DFT results

SCAN run on As₄SeS₃Br₄ (Cm) (remark: doubtful: it includes the strain energy of another functional's geometry) finished: mixing enthalpy with respect to P21/m AsSeBr and P21/m AsSBr = 6.006 meV/atom